Computed values

MACE-MPA-0 (machine-learned potential) predicts that rhombohedral In3B3AlAs7 [#160] has a bulk modulus of 65 GPa.

DFT (PBEsol) predicts that MgZr2Al [I4/mmm] has a θD from elastic constants of 345.4 K.